DFT results

N4 Y1 Zr3 in Cmmm, No. 65, (201) face, terminated by N4 Y1 Zr3 over N4 Y1 Zr3 by DFT (r2SCAN) => outer atoms move out from slab middle (N) 0.01 Å, outer atoms move out from slab middle (Zr) -0.15 Å, outer atoms move out from slab middle (Y) 0.06 Å
Bi2 Ca1 Mg2 in P3̄m1, No. 164, C_Bi center, in the growth that favours it most by r2SCAN+rVV10 with HSE06 band edges => formation energy with Fermi level at valence band top (charge 0) 2.61 eV, formation energy with Fermi level at valence band top (charge -1) 2.62 eV
B2 Ni2 Sr1 in Cmcm, No. 63, (110) face, terminated by 2 B over SrNi₂ by DFT (r2SCAN) => outer atoms move out from slab middle (B) -0.11 Å
Cd1 Cs1 Er1 Te3 in Cmcm, No. 63, Li_Cd center, in the growth that favours it most by r2SCAN+rVV10 with HSE06 band edges => formation energy with Fermi level in mid gap -0.37 eV
CuIn₀.₃₇₅B₀.₆₂₅S₂ in I4̄2d, No. 122, random alloy by DFT (r2SCAN) => formation energy -0.45 eV/atom
Li7 Nb1 O6 in R3, No. 146, Liᵢ center, in the growth that favours it most by r2SCAN with HSE06 band edges (remark: further charges may be stable; The perfect crystal gains by a distortion that a defect or a carrier set off in another calculation, so it is probably unstable at 0 K, and these numbers are for the undistorted form) => formation energy with Fermi level at valence band top (charge +1) -4.06 eV, formation energy with Fermi level at valence band top (charge 0) -0.03 eV
rutile iridium oxide, (101) face, terminated by O over Ir by DFT (r2SCAN) => tensile surface stress averaged over directions 1.4 N/m
Fe3 Ge1 in Fm3̄m, No. 225, (111) face, terminated by Fe over Fe and Fe and, on the other side, terminated by Ge over Fe by DFT (r2SCAN) => mean surface energy 1.95 J/m², mean tensile surface stress averaged over directions 1.5 N/m
ordered Mg₀.₅Hg₀.₅S in P3m1, No. 156, Li_Mg center by hybrid DFT (HSE06) (remark: further charges may be stable) => transition level above valence band (+3/-1) 0.40 eV, transition level below conduction band (+3/-1) 1.33 eV
Pd1 Pm1 Th2 in Cmcm, No. 63, neutral V_Th center, Th-rich by DFT (r2SCAN) => unrelaxed formation energy 2.38 eV, change of net moment without 4f moments 0.0 μB
Nb3 Se6 V1 in P6₃22, No. 182, (0001) face, terminated by half a plane of V over 3 Se by DFT (r2SCAN) => moment within spheres of topmost atoms (V) 2.39 μB
Fe3NiAl4 in P4/mmm, (001) surface, ending in Al over Fe, Al, Fe, Al and Fe by DFT (r2SCAN) => work function 4.50 eV
TlCu2S2 in I4/mmm, (101) surface, ending in half a plane of Tl over Cu by DFT (r2SCAN) => outer atoms move out from slab middle (Tl) -0.20 Å
InPO₄·2H₂O in P2₁/c, No. 14, (111̄) face, terminated by half a plane of H over H (out of O₂H), 2 O (out of O₂H), half a plane of H and 3 O, from the bulk band edges by DFT (r2SCAN) => ionization energy 7.94 eV
Ca6 Ga1 N5 in P6₃/mcm, No. 193, Hᵢ center by DD-RSH-CAM => transition level above valence band (+1/0) 2.07 eV, transition level below conduction band (+1/0) 0.03 eV
Al5 Au1 Te8 in P4̄2m, No. 111, neutral V_Al center, site 1b at 0.5 0.5 0.5, Al-rich by r2SCAN+rVV10 => unrelaxed formation energy 2.33 eV